First-principles data

gas-phase reaction Se(SiH3)Cl → SeCl + SiH3
functional: ωB97M-V//PBE0-D3(BJ)
enthalpy of bond dissociation at 298 K: 294.3 kJ mol⁻¹
Gibbs free energy of reaction at 298 K and 1 bar: 252 kJ mol⁻¹
Gibbs free energy of reaction at 500 K and 1 bar: 223 kJ mol⁻¹
Gibbs free energy of reaction at 700 K and 1 bar: 195 kJ mol⁻¹

2H-aluminum nitride, Al-site B neighboring an Al monovacancy (B_{Al}–V_{Al}), in its lowest form at each charge
functional: r²SCAN
remark: not checked against measurements
charge-state -3 relaxation volume, Fermi level pinned to the valence band edge: -3.3 Å^3
relaxation volume for q = -3, EF at the CBM: -23.6 Å^3
dE_f/dε_∥ ((001) biaxial strain, tension positive, charge state -3, EF = E_VBM): -342 meV/%
dE_f/dε for uniaxial stress ∥ [100] (ε > 0 in tension, q = -3, EF = E_VBM, min. over orientations): -162 meV/%
upper limit over orientations of the formation energy vs. tensile strain slope, uniaxial stress along [100], charge -3, Fermi energy at the valence band edge: -95 meV/%

Sn-alloyed polar Pca2₁ ZrO2 with Sn on 12.5% of cation sites, stress-free, one quasi-random Zr28Sn4O64 cell
functional: r²SCAN
remark: not checked against measurements
bulk modulus K (VRH): 149 GPa
G_VRH: 94 GPa

CH3N(CH3)CCH2* dissociation to CH3N(CH3)CCH* + H* on the NiAl(110) surface exposing both Al and Ni
functional: optB88-vdW//rev-vdW-DF2
remark: not checked against measurements
reaction energy with each species adsorbed separately: 0.22 eV

gas-phase electron-impact dissociative ionization CF3CH2OH + e⁻ → CH2OH⁺ + CF3 + 2e⁻, parent molecule: 2,2,2-trifluoroethanol
functional: B2GP-PLYP-D3(BJ)//ωB97X-D3(BJ)
remark: this method's mean absolute error is over its lab check's limit
thermodynamic threshold (T = 0 K): 11.48 eV

cubic GaSc3C [Pm-3m], r2SCAN structure
functional: r²SCAN
remark: its Fermi surface is small, so slight doping could change this greatly
mean Fermi velocity vF: 2.38 ×10⁵ m/s

SiO2 etching in water (cluster Si(OSiH3)F2-OSiH3, Si-O bond broken by 2 HF), 3 further explicit waters, etchant at 1 mol/L, its parts already together, an alternative to the lowest path found, associative path
functional: PBE0-D3(BJ)/SMD//B3LYP-D4
remark: this method missed its lab check
Gibbs free energy barrier at 25 °C (largest rise from the reactants or any preceding minimum): 60.1 kJ mol⁻¹

bare Ru(0001), reaction Ru(tmm)(CO)3 → Ru(tmm)(CO)2* + CO* (Ru(tmm)(CO)3 = tricarbonyl(trimethylenemethane)ruthenium) at a full inhibitor layer of aniline (bound by aniline → C6H6N* + ½ H2; 1.9 per nm²), less one molecule per cell,, 1.57 nm² cell
functional: r²SCAN+rVV10
min of the two reacting Ru-C distances at the TS: 1.89 Å
d_long(Ru-C) of the reacting pairs at the TS: 2.36 Å

cross-layer V_Te–Mo_Te complex in freestanding single-layer 2H-MoTe2
functional: HSE
most stable charge state for EF at midgap: 0.00 e
q_max (stable charge states): 1 e
smallest stable q (signed): -2 e

a-SiO2 (4.1 OH/nm²), band of the symmetric C-H stretch of CH3 bonded to Si (3 modes per cell) at the reacting site after the step O-H* + SiMe3Cl → O-SiMe3* + HCl, 1.5 nm² cell
functional: GGA-PBEsol
remark: one small patch, and a learned potential made the glass; the product may have lower forms
avg. bond length (stretching bonds): 1.104 Å

(Ca, Hf)-codoped w-GaN with Ca on 8.33% and Hf on 8.33% of cation sites, (0001) film at 0% biaxial strain, one quasi-random Ga40Ca4Hf4N48 cell
functional: r²SCAN+rVV10
average Born dynamical charge of Ga transverse to the c axis: 2.67 e
mean Z*zz of Ga (z ∥ c): 2.79 e
average Born dynamical charge of Ca transverse to the c axis: 2.18 e
mean Z*zz of Ca (z ∥ c): 2.38 e
average Born dynamical charge of Hf transverse to the c axis: 3.54 e
mean Z*zz of Hf (z ∥ c): 4.16 e

gas-phase atomization of GaH to Ga + H
functional: PBE0-D3(BJ)//ωB97X-D3(BJ)
remark: not checked against measurements
bond dissociation energy at 0 K: 2.68 eV

gaseous Pt(iPr-fmd)2, iPr-fmd: N,N'-diisopropylformamidinato
functional: PBE0-D3(BJ)
shortest Pt-N bond length (center to ligand): 2.038 Å
largest Pt-N separation between central Pt and a ligand N: 2.067 Å
partial charge on the central Pt from IAO population analysis: 0.61 e
q(Pt) of the central atom from Bader analysis: 0.73 e

gas-phase ion-pair formation e⁻ + TaCl4(StBu) → TaCl3(StBu)⁺ + Cl⁻ + e⁻
functional: PBE0-D3(BJ)//ωB97X-D3(BJ)
remark: not checked against measurements
thermodynamic threshold (T = 0 K): 6.61 eV

a-Si3N4 with 4.3 NH2/nm² and 4.3 NH/nm², reaction N-H* + HfCl4 → N-HfCl3* + HCl at a full inhibitor layer of 1,2,4-triazole (bound by triazole + NH2* → C2H2N3* + NH3; 3.4 per nm²), 1.16 nm² cell, gas at 10 Pa
functional: transition-state theory on rev-vdW-DF2//r²SCAN+rVV10
remark: not checked against measurements; its edge-sharing tetrahedra may be unusually reactive; one patch of a glass that a learned potential made; the slab has a lower form; with estimated vibrations
log10 of the net rate per site in s⁻¹ at 150 °C, ignoring competing reactions: -10.1
log10 of the net rate per site in s⁻¹ at 250 °C, ignoring competing reactions: -6.8
log10 of the net rate per site in s⁻¹ at 350 °C, ignoring competing reactions: -5.8

amorphous HfO2 surface with an OH density of 6.7 nm⁻², reaction Hf(NMe2)4 → HfC8H24N4(H)* (in which the surface's O-H bond parts, with what it took from the surface in brackets; Hf(NMe2)4 = tetrakis(dimethylamido)hafnium) at a full inhibitor layer of methanethiol (bound by MeSH + OH* → CH3S* + H2O; 3.3 per nm²), 1.19 nm² cell
functional: optB88-vdW//r²SCAN+rVV10
remark: not checked against measurements; from a constrained structure, not a true saddle; one patch of a glass that a learned potential made
TS energy relative to separated reactants: -1.37 eV
increase in TS energy caused by the inhibitor, relative to the uninhibited surface, each at its best site: 0.90 eV

W/o-Hf0.5Zr0.5O2/W stack in short circuit ((001)-oriented Pca2_1 film, (110)-oriented metal), 8 cation planes thick, ordered alloy, bcc W strained to fit the film, abrupt single-domain model, polarization counted from cubic fluorite, with 1/2 O removed and 1/2 N added for each outermost cation at its top interface, polarized away from the top interface, at the interface that the polarization points toward
functional: r²SCAN+rVV10
remark: not checked against measurements
N_contacts/A for Hf(film)–W(electrode): 15.1 per nm²
shortest contact distance between film Hf and electrode W atoms: 2.84 Å
average Hf–W contact length (Hf in the film, W in the electrode): 3.30 Å

InGaZnO4 (amorphous, low density, 4.75 g/cm³), O atom (of a hydroxyl; neighbours Ga at 1.81 Å (which has 4 O), Zn at 1.96 Å (4 O); H at 1.034 Å; 1.03 Å from the defect) at interstitial H (charge +1; as a hydroxyl; nearest metals Ga at 2.2 Å, Zn at 2.3 Å, Zn at 2.4 Å, In at 3.1 Å and Ga at 3.1 Å)
functional: LAK ΔSCF on r²SCAN geometries
remark: a learned potential made the glass; includes a lasting rearrangement of the glass; without the cell's charged background, about 0.2 eV higher per unit of positive charge
O 1s core-level shift (CLS) from the mean O binding energy in the pristine film: 1.48 eV

two H trapped at one O vacancy in amorphous In–Ga–O with an In:Ga cation ratio of 1:1, mean over sites
functional: HSE
remark: a learned potential made the glass; not checked against measurements
lowest single-step barrier from two metal-bound H atoms to one metal-bound H and a hydroxyl in charge state 0: 1.35 eV
lowest single-jump barrier, M–H → M′–H, charge 0: 1.18 eV

substitutional Cu atom in the top layer of Ir(100)
functional: rev-vdW-DF2
remark: this method missed its lab check on pure metals; the real surface reconstructs, unlike this one
Cu_Ir defect formation energy with chemical potentials from solid Cu and solid Ir: -0.18 eV
seg. energy (ref. like site at depth 3.8 Å, negative favors this site): -0.71 eV

the gas-phase dissociative electron attachment e⁻ + Zn(allyl)Me → ZnMe⁻ + allyl
functional: B2GP-PLYP-D3(BJ)//ωB97X-D3(BJ)
remark: not checked against measurements
thermodynamic threshold (T = 0 K): 1.67 eV

P4mm BaTiO3(001) ferroelectric capacitor with SrO-terminated SrRuO3(001) top and bottom electrodes in short circuit, 17 cation planes thick, ending in TiO2, at -2% biaxial strain, cubic perovskite SrRuO3 strained to fit the film, abrupt single-domain model
functional: spin-polarized r²SCAN+rVV10 on geometries relaxed without spin
remark: the same calculation in HSE06 missed its lab check; sensitive to spin; a band edge is near the Fermi level in r2SCAN+rVV10, so carriers may spill into the film
conduction-band offset from the electrode Fermi level (P away from the interface): 1.16 eV
n-type Schottky barrier with polarisation pointing towards the interface: 0.06 eV
Φp (P pointing away from the interface): 1.11 eV
EF − EV at the interface that the polarisation points towards: 2.20 eV

4H-silicon carbide [P63mc], C-on-Si antisite defect neighboring C-site F (C_{Si}–F_{C}), 4H polytype, charge +3, Cs symmetry, local vibrational mode: the 2nd highest of 2
functional: RPBE at r²SCAN's lattice
remark: may lie within the host's longitudinal optical band
harmonic vibrational frequency: 1019 1/cm

reaction N2* → 2 N* on Ru/Si-terminated CsCl-type RuSi(110)
functional: RPBE//rev-vdW-DF2
remark: not checked against measurements
reaction energy with each species adsorbed separately: 1.00 eV